DFT results

[GGA-PBEsol] Ti₃Al (P6₃/mmc, hexagonal), -0.5% strain applied along the [0001] axis: strain energy per atom = 0.307 meV/atom, stress along the uniaxial loading direction (positive for tension) = -0.882 GPa
[PET-OMat-S (machine-learned potential)] Nb₄TaVC₂N₄ (Cm, monoclinic), -1% strain applied along the [100] axis: mean atomic volume = 11 Å^3/atom
[GGA-PBE] YSc₄AlN₆ (C2, monoclinic): minimum optical phonon frequency ω_min at the Γ point (imaginary modes negative) = 101.6 1/cm
[DFT-LDA] ZrTiSi₂ (Pmn2₁, orthorhombic), +1.5% strain applied along the [100] axis: mean density of states in a window of roughly ±0.2 eV centred on EF = 0.307 states/eV per atom
[SevenNet-l3i5 (machine-learned potential)] Mn₂SeTe (P6̄m2, hexagonal), -3.6% strain applied along the [0001] axis: mean atomic volume = 21 Å^3/atom
[SevenNet-l3i5+D3(BJ) (machine-learned potential)] RbH₈InN₄ (P4/n, tetragonal): minimum optical phonon frequency ω_min at the Γ point (imaginary modes negative) = 36.06 1/cm
[r²SCAN] Ru3Ga4 (C2/m), +1% biaxial strain in the (100) plane: mean density of states in a window of roughly ±0.2 eV centred on EF = 0.703 states/eV per atom
[rev-vdW-DF2] PbGeO₂ (Pnma, orthorhombic): calculated lowest direct bandgap = 2.149 eV
[SevenNet-l3i5 (machine-learned potential)] TaNS (C2/m, monoclinic) (remark: doubtful: it relaxed to a cell whose proportions differ from the given one's by over 8%): minimum optical phonon frequency ω_min at the Γ point (imaginary modes negative) = 30.81 1/cm
[PET-OMat-S (machine-learned potential)] Mn₂NiS₂Se (P3m1, trigonal): bulk modulus = 58 GPa
[PET-MAD-S 1.6 (machine-learned potential)] LaYPt₄Pb₄ (P4mm, tetragonal) (remark: without LO-TO splitting): top zone-centre optical mode = 166 1/cm
[GGA-PBE] simple cubic Ge: mean density of states in a window of roughly ±0.4 eV centred on EF = 0.463 states/eV per atom, maximum zone-centre vibrational frequency of the computational cell = 135.1 1/cm